Computed values

## amorphous InGaZnO4 (a-InGaZnO4), O atom (bonded to 2 In, 1 Ga and 1 Zn; to 1 In and 2 Ga without the defect; 2.39 Å from the defect) at an O vacancy holding one H (charge -1; as H on metal; the missing O was bonded to 1 In and 2 Ga; nearest metals Ga at 1.5 Å, Zn at 1.6 Å, Zn at 2.3 Å, Ga at 2.5 Å and Ga at 3.0 Å)
LAK on r²SCAN geometries results
remark: such values missed their lab check; a learned potential made the glass; metals trap two of the electrons, and in HSE06 such forms are almost never as stable as charge +1
NQCC C_Q for ¹⁷O: -3.41 MHz

## indium gallium oxide (amorphous, 1 In per 2 Ga), O atom (bonded to 2 In and 1 Ga at 1.86 to 2.15 Å), undefected host, quenched structure no. 2
HSE06 on r²SCAN geometries results
remark: such values missed their lab check; a learned potential made the glass
NQCC C_Q for ¹⁷O: 4.43 MHz

## indium zinc oxide (amorphous, 1 In per 1 Zn), O atom (bonded to 3 In and 1 Zn; 3.05 Å from the defect) at an O vacancy holding one H (charge +1; as H on metal; the missing O was bonded to 1 In and 3 Zn; nearest metals Zn at 1.9 Å, Zn at 2.0 Å, Zn at 2.1 Å, Zn at 2.7 Å and In at 3.0 Å)
LAK on r²SCAN geometries results
remark: such values missed their lab check; a learned potential made the glass; includes a lasting rearrangement of the glass; the sign means little, as η is near 1
NQCC C_Q for ¹⁷O: -2.02 MHz

## amorphous multicomponent oxide with In, Ga and Zn cations in a mole ratio of 5:1:3, O atom (bonded to 2 In and 1 Zn at 1.90 to 2.14 Å), undefected host, quenched structure no. 4
r²SCAN with semicore states results
remark: such values missed their lab check; a learned potential made the glass
NQCC C_Q for ¹⁷O: 4.43 MHz

## indium zinc oxide (amorphous, 1 In per 3 Zn), O atom (bonded to 1 In and 2 Zn; to 1 In and 3 Zn without the defect; 3.04 Å from the defect) at an O vacancy holding two H (charge 0; as two H on metals; the missing O was bonded to 3 In and 1 Zn; nearest metals In at 2.1 Å, Zn at 2.1 Å, In at 2.2 Å, In at 2.6 Å and Zn at 2.9 Å)
LAK on r²SCAN geometries results
remark: such values missed their lab check; a learned potential made the glass
NQCC C_Q for ¹⁷O: 4.68 MHz

## amorphous multicomponent oxide with In, Ga and Zn cations in a mole ratio of 1:2:1, O atom (bonded to 1 In, 1 Ga and 1 Zn; 2.57 Å from the defect) at an O vacancy holding two H (charge 0; as two H on metals; the missing O was bonded to 1 In, 2 Ga and 1 Zn; nearest metals Ga at 1.8 Å, Ga at 2.1 Å, In at 2.1 Å, Zn at 2.6 Å and Zn at 3.6 Å)
LAK on r²SCAN geometries results
remark: such values missed their lab check; a learned potential made the glass
NQCC C_Q for ¹⁷O: 4.27 MHz

## amorphous multicomponent oxide with In, Ga and Zn cations in a mole ratio of 1:3:2, O atom (bonded to 1 In, 1 Ga and 1 Zn; 3.19 Å from the defect) at an O vacancy holding one H (charge +1; as H on metal; the missing O was bonded to 2 In, 1 Ga and 1 Zn; nearest metals In at 2.1 Å, In at 2.2 Å, Ga at 2.2 Å, Zn at 2.6 Å and Zn at 3.6 Å)
LAK on r²SCAN geometries results
remark: such values missed their lab check; a learned potential made the glass
NQCC C_Q for ¹⁷O: 4.47 MHz

## indium gallium oxide (amorphous, 3 In per 1 Ga), O atom (bonded to 3 In and 1 Ga; 3.02 Å from the defect) at an O vacancy holding one H (charge +1; as H on metal; the missing O was bonded to 3 In and 1 Ga; nearest metals In at 2.1 Å, In at 2.4 Å, In at 2.5 Å, Ga at 3.2 Å and Ga at 3.4 Å)
r2SCAN results
remark: such values missed their lab check; a learned potential made the glass; includes a lasting rearrangement of the glass
NQCC C_Q for ¹⁷O: -2.92 MHz
asymmetry η_Q of the quadrupole coupling tensor: 0.71

## amorphous multicomponent oxide with In, Ga and Zn cations in a mole ratio of 4:2:3, O atom (bonded to 1 In and 2 Zn at 1.91 to 2.13 Å), undefected host, quenched structure no. 4
HSE06 on r²SCAN geometries results
remark: such values missed their lab check; a learned potential made the glass
NQCC C_Q for ¹⁷O: 4.23 MHz

## indium zinc oxide (amorphous, 1 In per 2 Zn), O atom (bonded to 1 In and 3 Zn; 3.55 Å from the defect) at an O vacancy (charge 0; the missing O was bonded to 1 In and 3 Zn; nearest metals In at 1.9 Å, Zn at 2.0 Å, Zn at 2.5 Å, Zn at 2.6 Å and Zn at 3.3 Å)
HSE06 on r²SCAN geometries results
remark: such values missed their lab check; a learned potential made the glass; the structure isn't a minimum in HSE06; includes a lasting rearrangement of the glass
NQCC C_Q for ¹⁷O: -1.81 MHz

## amorphous multicomponent oxide with In, Ga and Zn cations in a mole ratio of 1:1:2, O atom (bonded to 1 In, 1 Ga and 2 Zn; 3.13 Å from the defect) at an O vacancy (charge 0; the missing O was bonded to 1 Ga and 2 Zn; nearest metals Ga at 1.5 Å, Zn at 1.6 Å, Zn at 2.0 Å, Zn at 3.5 Å and Zn at 3.6 Å)
r2SCAN results
remark: such values missed their lab check; a learned potential made the glass
NQCC C_Q for ¹⁷O: 4.08 MHz
asymmetry η_Q of the quadrupole coupling tensor: 0.87

## amorphous In2O3 (a-In2O3), O atom (bonded to 4 In at 2.11 to 2.22 Å), undefected host, quenched structure no. 4
LAK on r²SCAN geometries results
remark: such values missed their lab check; a learned potential made the glass
NQCC C_Q for ¹⁷O: -1.86 MHz

## amorphous multicomponent oxide with In, Ga and Zn cations in a mole ratio of 2:1:1, O atom (bonded to 3 In; 3.13 Å from the defect) at an O vacancy holding one H (charge +1; as H on metal; the missing O was bonded to 1 In and 2 Ga; nearest metals In at 1.9 Å, Ga at 2.4 Å, Ga at 2.7 Å, Zn at 3.2 Å and Zn at 3.3 Å)
LAK on r²SCAN geometries results
remark: such values missed their lab check; a learned potential made the glass
NQCC C_Q for ¹⁷O: -4.55 MHz

## amorphous multicomponent oxide with In, Ga and Zn cations in a mole ratio of 3:1:2, O atom (bonded to 4 In; to 4 In and 1 Zn without the defect; 2.82 Å from the defect) at an O vacancy holding one H (charge +1; as H on metal; the missing O was bonded to 2 In, 1 Ga and 1 Zn; nearest metals Zn at 2.0 Å, In at 2.1 Å, Ga at 2.3 Å, In at 2.5 Å and Zn at 3.2 Å)
LAK on r²SCAN geometries results
remark: such values missed their lab check; a learned potential made the glass
NQCC C_Q for ¹⁷O: -2.27 MHz

## amorphous multicomponent oxide with In, Ga and Zn cations in a mole ratio of 1:4:1, O atom (bonded to 2 Ga and 2 Zn; 2.91 Å from the defect) at an O vacancy (charge 0; the missing O was bonded to 3 Ga; nearest metals Ga at 1.5 Å, Ga at 1.7 Å, Ga at 2.3 Å, Ga at 3.1 Å and Zn at 3.1 Å)
HSE06 on r²SCAN geometries results
remark: such values missed their lab check; a learned potential made the glass
NQCC C_Q for ¹⁷O: -2.75 MHz

## gallium zinc oxide (amorphous, 1 Ga per 2 Zn), O atom (neighbours Ga at 1.95 Å (which has 4 O), Ga at 1.95 Å (4 O), Ga at 1.97 Å (3 O), Zn at 2.20 Å (4 O); 2.59 Å from the defect) at an O vacancy (charge 0; the missing O was bonded to 2 Ga and 2 Zn; nearest metals Ga at 1.6 Å, Ga at 1.7 Å, Zn at 2.6 Å, Zn at 2.8 Å and Zn at 3.3 Å)
LAK on r²SCAN geometries results
remark: such values missed their lab check; a learned potential made the glass; includes a lasting rearrangement of the glass
NQCC C_Q for ¹⁷O: 2.50 MHz
asymmetry η_Q of the quadrupole coupling tensor: 0.23